r2SCAN predicts that a fluorine interstitial in B-diniobium pentoxide [C2/c] (remark: this charge state isn't settled) has a nearest-neighbor F-Nb distance (charge state +5) of 2.01 Å.